Q: What does ωB97M-V//ωB97X-D3(BJ) give for the gas-phase silylation Al(CH3)3 + SiHCl3 → Al(SiCl3)(CH3)2 + CH4?
A: The Eckart tunneling factor at the highest transition state (100 °C) is 3.8, the Eckart tunneling factor at the highest transition state (200 °C) is 2.1, the Eckart tunneling factor at the highest transition state (300 °C) is 1.6 and the Eckart tunneling factor at the highest transition state (400 °C) is 1.4.

Q: What does ωB97M-V//ωB97X-D3(BJ) give for gas-phase ligand exchange between GeCl4 and SiH2I2 to form GeCl3I and SiH2ClI?
A: The Eckart tunneling factor at the highest transition state (100 °C) is 1, the Eckart tunneling factor at the highest transition state (200 °C) is 1, the Eckart tunneling factor at the highest transition state (300 °C) is 1 and the Eckart tunneling factor at the highest transition state (400 °C) is 1.

Task: estimate the ωB97M-V//ωB97X-D3(BJ) result for the gas-phase protolysis MoOCl4 + HN(CH3)2 → MoO(N(CH3)2)Cl3 + HCl.
Answer: Eckart tunneling factor at the highest transition state (100 °C) 1.7, Eckart tunneling factor at the highest transition state (200 °C) 1.4, Eckart tunneling factor at the highest transition state (300 °C) 1.3 and Eckart tunneling factor at the highest transition state (400 °C) 1.2

Task: estimate the ωB97M-V//ωB97X-D3(BJ) result for the gas-phase reaction Si(CH3)3(N(CH3)2) + Si(NH2)(OSiH3)3 → Si(CH3)3(NHSi(OSiH3)3) + HN(CH3)2 (second reactant: a molecular model of an amino group on oxide; surface modeled: silicon oxynitride).
Answer: Eckart tunneling factor at the highest transition state (100 °C) 1, Eckart tunneling factor at the highest transition state (200 °C) 1, Eckart tunneling factor at the highest transition state (300 °C) 1 and Eckart tunneling factor at the highest transition state (400 °C) 1

Task: estimate the ωB97M-V//ωB97X-D3(BJ) result for the protonolysis channel of the gas-phase WCl5 + CH3CH(CH3)OH reaction leading to W(CH3CH(CH3)O)Cl4 + HCl.
Answer: Eckart tunneling factor at the highest transition state (100 °C) 1, Eckart tunneling factor at the highest transition state (200 °C) 1, Eckart tunneling factor at the highest transition state (300 °C) 1 and Eckart tunneling factor at the highest transition state (400 °C) 1

Task: estimate the ωB97M-V//ωB97X-D3(BJ) result for the gas-phase ligand exchange IrCp(CO)2 + Al(CH3)3 → Ir(CH3)(CO)2 + Al(CH3)2Cp.
Answer: Eckart tunneling factor at the highest transition state (100 °C) 1, Eckart tunneling factor at the highest transition state (200 °C) 1, Eckart tunneling factor at the highest transition state (300 °C) 1 and Eckart tunneling factor at the highest transition state (400 °C) 1

Q: What does ωB97M-V//ωB97X-D3(BJ) give for the gas-phase silylation BBr3 + SiH4 → BBr2SiH3 + HBr?
A: The Eckart tunneling factor at the highest transition state (100 °C) is 1.4, the Eckart tunneling factor at the highest transition state (200 °C) is 1.2, the Eckart tunneling factor at the highest transition state (300 °C) is 1.1 and the Eckart tunneling factor at the highest transition state (400 °C) is 1.1.

Task: estimate the ωB97M-V//ωB97X-D3(BJ) result for oxygen atom transfer between CuCl and N2O to give CuOCl and N2 in the gas phase (remark: spin-contaminated).
Answer: Eckart tunneling factor at the highest transition state (100 °C, singlet path) 1.4, Eckart tunneling factor at the highest transition state (200 °C, singlet path) 1.2, Eckart tunneling factor at the highest transition state (300 °C, singlet path) 1.1 and Eckart tunneling factor at the highest transition state (400 °C, singlet path) 1.1

Q: What does ωB97M-V//ωB97X-D3(BJ) give for the silylation channel of the gas-phase SiH3I + SiH4 reaction leading to Si2H6 + HI?
A: The Eckart tunneling factor at the highest transition state (100 °C) is 1.5, the Eckart tunneling factor at the highest transition state (200 °C) is 1.3, the Eckart tunneling factor at the highest transition state (300 °C) is 1.2 and the Eckart tunneling factor at the highest transition state (400 °C) is 1.1.

Task: estimate the ωB97M-V//ωB97X-D3(BJ) result for the abstraction reaction SiH(CH3)3 + O → Si(CH3)3 + OH in the gas phase.
Answer: Eckart tunneling factor at the highest transition state (100 °C) 1, Eckart tunneling factor at the highest transition state (200 °C) 1, Eckart tunneling factor at the highest transition state (300 °C) 1 and Eckart tunneling factor at the highest transition state (400 °C) 1

Q: What does ωB97M-V//ωB97X-D3(BJ) give for the gas-phase ligand exchange Ir(acac)(CO)2 + SiH2I2 → IrI(CO)2 + SiH2IOC(CH3)(CHC(CH3)(O)) (acac: acetylacetonate)?
A: The Eckart tunneling factor at the highest transition state (100 °C) is 1, the Eckart tunneling factor at the highest transition state (200 °C) is 1, the Eckart tunneling factor at the highest transition state (300 °C) is 1 and the Eckart tunneling factor at the highest transition state (400 °C) is 1.

Q: What does ωB97M-V//ωB97X-D3(BJ) give for gas-phase ligand exchange between In(CH3)3 and SiH2Cl2 to form InH(CH3)2 and SiHCl2CH3?
A: The Eckart tunneling factor at the highest transition state (100 °C) is 1, the Eckart tunneling factor at the highest transition state (200 °C) is 1, the Eckart tunneling factor at the highest transition state (300 °C) is 1 and the Eckart tunneling factor at the highest transition state (400 °C) is 1.

Task: estimate the ωB97M-V//ωB97X-D3(BJ) result for the gas-phase reaction Si(OCH3)3(CH2CH2CH3) + Si(O)(OSiH3)3 → Si(OCH3)3(CH2CH2CH2) + Si(OH)(OSiH3)3 (second reactant: a molecular model of a non-bridging oxygen, which is an Si-O radical; surface modeled: silica).
Answer: Eckart tunneling factor at the highest transition state (100 °C) 1, Eckart tunneling factor at the highest transition state (200 °C) 1, Eckart tunneling factor at the highest transition state (300 °C) 1 and Eckart tunneling factor at the highest transition state (400 °C) 1

Q: What does ωB97M-V//ωB97X-D3(BJ) give for the gas-phase protolysis Rh(CH2CHCHCH2)Cp + HCOOH → Rh(CH2CHCHCH2)(HCOO) + CpH?
A: The Eckart tunneling factor at the highest transition state (100 °C) is 3.6, the Eckart tunneling factor at the highest transition state (200 °C) is 2.2, the Eckart tunneling factor at the highest transition state (300 °C) is 1.7 and the Eckart tunneling factor at the highest transition state (400 °C) is 1.5.

Task: estimate the ωB97M-V//ωB97X-D3(BJ) result for the gas-phase reaction Al(CH3)3 + cyclo[NHSiH2NHSiH2] → Al(NHSiH2NHSiH2CH3)(CH3)2 (second reactant: a molecular model of a silazane ring of two Si; surface modeled: silicon nitride).
Answer: Eckart tunneling factor at the highest transition state (100 °C) 1, Eckart tunneling factor at the highest transition state (200 °C) 1, Eckart tunneling factor at the highest transition state (300 °C) 1 and Eckart tunneling factor at the highest transition state (400 °C) 1

Task: estimate the ωB97M-V//ωB97X-D3(BJ) result for gas-phase H2O activation by RhH(CO)3 through oxidative addition to yield RhH2(OH)(CO)3.
Answer: Eckart tunneling factor at the highest transition state (100 °C) 3, Eckart tunneling factor at the highest transition state (200 °C) 1.9, Eckart tunneling factor at the highest transition state (300 °C) 1.5 and Eckart tunneling factor at the highest transition state (400 °C) 1.4

Task: estimate the ωB97M-V//ωB97X-D3(BJ) result for the gas-phase abstraction Mo(N(CH3)2)4 + H → Mo(CH3NCH2)(N(CH3)2)3 + H2.
Answer: Eckart tunneling factor at the highest transition state (100 °C) 1, Eckart tunneling factor at the highest transition state (200 °C) 1, Eckart tunneling factor at the highest transition state (300 °C) 1 and Eckart tunneling factor at the highest transition state (400 °C) 1

Task: estimate the ωB97M-V//ωB97X-D3(BJ) result for gas-phase ligand exchange between WCl5 and SiH2Cl2 to form WHCl4 and SiHCl3.
Answer: Eckart tunneling factor at the highest transition state (100 °C) 1, Eckart tunneling factor at the highest transition state (200 °C) 1, Eckart tunneling factor at the highest transition state (300 °C) 1 and Eckart tunneling factor at the highest transition state (400 °C) 1

Q: What does ωB97M-V//ωB97X-D3(BJ) give for the gas-phase reaction MoCl5 + Si(OCH3)(OSiH3)3 → Mo(OSi(OSiH3)3)Cl4 + CH3Cl (second reactant: a molecular model of a methoxy group; surface modeled: silica)?
A: The Eckart tunneling factor at the highest transition state (100 °C) is 1.3, the Eckart tunneling factor at the highest transition state (200 °C) is 1.2, the Eckart tunneling factor at the highest transition state (300 °C) is 1.1 and the Eckart tunneling factor at the highest transition state (400 °C) is 1.1.

Q: What does ωB97M-V//ωB97X-D3(BJ) give for the gas-phase oxidative addition Rh(hfac)(CO)2 + H2 → RhH2(hfac)(CO)2 (hfac: hexafluoroacetylacetonate)?
A: The Eckart tunneling factor at the highest transition state (100 °C) is 1, the Eckart tunneling factor at the highest transition state (200 °C) is 1, the Eckart tunneling factor at the highest transition state (300 °C) is 1 and the Eckart tunneling factor at the highest transition state (400 °C) is 1.

Task: estimate the ωB97M-V//ωB97X-D3(BJ) result for the gas-phase oxidative addition Co(CO)3 + H2O → CoH(OH)(CO)3.
Answer: Eckart tunneling factor at the highest transition state (100 °C) 2.2, Eckart tunneling factor at the highest transition state (200 °C) 1.6, Eckart tunneling factor at the highest transition state (300 °C) 1.4 and Eckart tunneling factor at the highest transition state (400 °C) 1.3

Q: What does ωB97M-V//ωB97X-D3(BJ) give for the gas-phase abstraction Ru(cymene)(tmm) + H → Ru(cyclo[C(C(CH3)2)CHCHC(CH3)CHCH])(tmm) + H2 (cymene: p-cymene, tmm: trimethylenemethane)?
A: The Eckart tunneling factor at the highest transition state (100 °C) is 2.6, the Eckart tunneling factor at the highest transition state (200 °C) is 1.8, the Eckart tunneling factor at the highest transition state (300 °C) is 1.5 and the Eckart tunneling factor at the highest transition state (400 °C) is 1.4.

Task: estimate the ωB97M-V//ωB97X-D3(BJ) result for the gas-phase ligand exchange MoO2(acac)2 + Si2H6 → MoH(O)2(acac) + CH3C(O)CHC(CH3)OSiH2SiH3 (acac: acetylacetonate).
Answer: Eckart tunneling factor at the highest transition state (100 °C) 1, Eckart tunneling factor at the highest transition state (200 °C) 1, Eckart tunneling factor at the highest transition state (300 °C) 1 and Eckart tunneling factor at the highest transition state (400 °C) 1

Task: estimate the ωB97M-V//ωB97X-D3(BJ) result for the gas-phase silylation Ir(C2H4)2Cp + SiH4 → Ir(C2H4)2(SiH3) + CpH.
Answer: Eckart tunneling factor at the highest transition state (100 °C) 1, Eckart tunneling factor at the highest transition state (200 °C) 1, Eckart tunneling factor at the highest transition state (300 °C) 1 and Eckart tunneling factor at the highest transition state (400 °C) 1

Task: estimate the ωB97M-V//ωB97X-D3(BJ) result for the gas-phase reaction HfCpCl3 + cyclo[OSiH2OSiH2OSiH2] → Hf(OSiH2OSiH2OSiH2(cyclo[CHCHCHCHCH]))Cl3 (second reactant: a molecular model of a siloxane ring of three Si; surface modeled: silica).
Answer: Eckart tunneling factor at the highest transition state (100 °C) 1, Eckart tunneling factor at the highest transition state (200 °C) 1, Eckart tunneling factor at the highest transition state (300 °C) 1 and Eckart tunneling factor at the highest transition state (400 °C) 1

Q: What does ωB97M-V//ωB97X-D3(BJ) give for gas-phase ligand exchange between SiCl(CH3)3 and AlH3 to form SiHCl(CH3)2 and AlH2(CH3)?
A: The Eckart tunneling factor at the highest transition state (100 °C) is 1, the Eckart tunneling factor at the highest transition state (200 °C) is 1, the Eckart tunneling factor at the highest transition state (300 °C) is 1 and the Eckart tunneling factor at the highest transition state (400 °C) is 1.

Task: estimate the ωB97M-V//ωB97X-D3(BJ) result for gas-phase ligand exchange between AlCl3 and SiH(CH3)3 to form AlHCl2 and SiCl(CH3)3.
Answer: Eckart tunneling factor at the highest transition state (100 °C) 1, Eckart tunneling factor at the highest transition state (200 °C) 1, Eckart tunneling factor at the highest transition state (300 °C) 1 and Eckart tunneling factor at the highest transition state (400 °C) 1

Task: estimate the ωB97M-V//ωB97X-D3(BJ) result for the gas-phase silylation Ta((CH3)3CN)(N(CH3)2)3 + SiH4 → Ta((CH3)3CN)(N(CH3)2)2(SiH3) + HN(CH3)2.
Answer: Eckart tunneling factor at the highest transition state (100 °C) 1.6, Eckart tunneling factor at the highest transition state (200 °C) 1.3, Eckart tunneling factor at the highest transition state (300 °C) 1.2 and Eckart tunneling factor at the highest transition state (400 °C) 1.2

Task: estimate the ωB97M-V//ωB97X-D3(BJ) result for the gas-phase addition pathway from MoO2F2 + Si2H6 to MoO(SiH3O)(SiH3)F2.
Answer: Eckart tunneling factor at the highest transition state (100 °C) 1, Eckart tunneling factor at the highest transition state (200 °C) 1, Eckart tunneling factor at the highest transition state (300 °C) 1 and Eckart tunneling factor at the highest transition state (400 °C) 1

Q: What does ωB97M-V//ωB97X-D3(BJ) give for the silylation channel of the gas-phase VOCl3 + SiH4 reaction leading to VO(SiH3)Cl2 + HCl?
A: The Eckart tunneling factor at the highest transition state (100 °C) is 1.2, the Eckart tunneling factor at the highest transition state (200 °C) is 1.1, the Eckart tunneling factor at the highest transition state (300 °C) is 1.1 and the Eckart tunneling factor at the highest transition state (400 °C) is 1.1.

Q: What does ωB97M-V//ωB97X-D3(BJ) give for the protolytic elimination of HCl from SnCl4 + N2H4 to form Sn(NH2NH)Cl3 in the gas phase?
A: The Eckart tunneling factor at the highest transition state (100 °C) is 1, the Eckart tunneling factor at the highest transition state (200 °C) is 1, the Eckart tunneling factor at the highest transition state (300 °C) is 1 and the Eckart tunneling factor at the highest transition state (400 °C) is 1.

Q: What does ωB97M-V//ωB97X-D3(BJ) give for the gas-phase abstraction Ta((CH3)3CN)(N(CH3)2)3 + H → Ta(CH3C(CH2)(CH3)N)(N(CH3)2)3 + H2?
A: The Eckart tunneling factor at the highest transition state (100 °C) is 3.8, the Eckart tunneling factor at the highest transition state (200 °C) is 2.2, the Eckart tunneling factor at the highest transition state (300 °C) is 1.7 and the Eckart tunneling factor at the highest transition state (400 °C) is 1.5.